We ran LAK on Na2TlAsO4 (I-42m, no. 121) and found that its formation energy is -1.7 eV/atom.

When CrRu3 (Pmm2, no. 25) is calculated with HSE06 hybrid DFT (remark: doubtful: it includes the strain energy of another functional's geometry), the formation energy is 0.4 eV/atom.